DFT results

At the r2SCAN+rVV10 level, AuGaTe2 [P1] shows a m<sub>e</sub>* at 17° from [1−1−1] of 0.21 m₀, a conduction-band effective mass at 14° to the b direction of 0.38 m₀ and a m<sub>e</sub>* at 19° from [101] of 1.0 m₀.
According to r²SCAN, LiBiF4 [I41/a] has an in-plane electron effective mass m*<sub>ab</sub> of 1.3 m₀ and an effective electron mass in the c direction of 6.2 m₀.
According to r²SCAN, CrAcO<sub>4</sub>Br [C2/m] has an effective electron mass in the c direction of 6.9 m₀, a m<sub>e</sub>* (⊥ bc) of 16 m₀ and a b-axis electron effective mass of 28 m₀.
At the r2SCAN+rVV10 level, cesium lanthanum plutonium telluride (Cs<sub>4</sub>La<sub>3</sub>PuTe<sub>8</sub>) [R-3m] shows an in-plane electron effective mass m*<sub>ab</sub> of 8.3 m₀.
According to r²SCAN, SrMg2MnH8 [P-3m1] has an in-plane electron effective mass m*<sub>ab</sub> of 2.6 m₀ and an effective electron mass in the c direction of 36 m₀.
At the r²SCAN level, ZnAl2SeS3 [P1] shows a m<sub>e</sub>* at 5° from [110] of 0.23 m₀, a [1−10]-direction electron mass of 0.46 m₀ and an electron effective mass at 5° from the normal to the ab plane of 0.74 m₀.
At the r²SCAN level, Cs<sub>3</sub>AgSe<sub>2</sub>O<sub>8</sub> [P-3m1] shows an in-plane electron effective mass m*<sub>ab</sub> of 0.45 m₀ and an effective electron mass in the c direction of 0.75 m₀.
According to r2SCAN+rVV10, rubidium gold iodide (RbAuI<sub>3</sub>) [C2/m] has an effective electron mass in the c direction of 0.11 m₀ and a b-axis electron effective mass of 0.28 m₀.
At the r2SCAN+U+rVV10 level, VO(SeO<sub>3</sub>)·H<sub>2</sub>O [P-1] shows an electron effective mass at 2° from the c axis of 1.5 m₀ and an electron effective mass m* along a direction tilted 12° from the reciprocal axis a* of 29 m₀.
At the r²SCAN level, radium lanthanum palladium oxide (RaLa<sub>2</sub>PdO<sub>5</sub>) [P4/mbm] shows an in-plane electron effective mass m*<sub>ab</sub> of 5.8 m₀ and an effective electron mass in the c direction of 18 m₀.
At the r2SCAN+rVV10 level, Ba2FeS3 [Pnma] shows a b-axis electron effective mass of 16 m₀, an electron effective mass along the a axis of 21 m₀ and an effective electron mass in the c direction of 48 m₀.
According to r²SCAN, strontium palladium oxide (Sr<sub>6</sub>Pd<sub>5</sub>O<sub>15</sub>) [C2] has a m<sub>e</sub>* at 8° from [10−1] of 2.2 m₀, a b-axis electron effective mass of 4.7 m₀ and a m<sub>e</sub>* at 14° from [101] of 9.0 m₀.